Calculated properties

Formula	Case	Functional	Remark	Result
single gas-phase pair of neutral O and Se atoms	lowest-energy state found, zero impact parameter, as a function of c.m. collision energy	scalar-relativistic ωB97M-V	not checked against measurements	distance of closest approach (at 1000 eV) 0.4092 Å; distance of closest approach (at 3000 eV) 0.2637 Å
gaseous InMe(SMe)	name: (methanethiolato)(methyl)indium	ωB97X-D3(BJ)	-	zero-point energy 2.018 eV